Simulation summary

Within LAK on r2SCAN geometries, an In atom (neighbours O at 2.02, 2.03, 2.15, 2.32 and 2.42 Å; nearest metal In at 3.12 Å; 2.77 Å from the defect) at an O vacancy (charge +1; the missing O was bonded to 3 In and 1 Ga; nearest metals In at 2.1 Å, In at 2.3 Å, Ga at 2.7 Å, In at 2.8 Å and In at 3.6 Å) in amorphous InGaZnO4 (cooled at 270 K/ps) (remark: not checked against measurements; a learned potential made the glass; it may ionize in a larger cell; the isotropic part lacks core polarization; this form is never the stable one in HSE06) is found to have a ¹¹⁵In isotropic hyperfine coupling constant of 182 MHz, a ¹¹⁵In HFCC (smallest-magnitude principal component) of 180 MHz, a ¹¹⁵In hyperfine interaction along the principal axis of second-strongest coupling of 183 MHz and a ¹¹⁵In A-tensor principal value (largest by absolute value) of 184 MHz.